First-principles data

Compound, Symmetry, Case, Theory, Remark, Energy relative to the ferromagnetic start [meV per V atom]
cubic PbVO3, "Pm-3m, #221", spin-unpolarized, DFT (PBE), doubtful, 17.53
VAlO3, "R3c, #161", spin-unpolarized, r2SCAN meta-GGA, doubtful: it includes the strain energy of another functional's geometry, 1179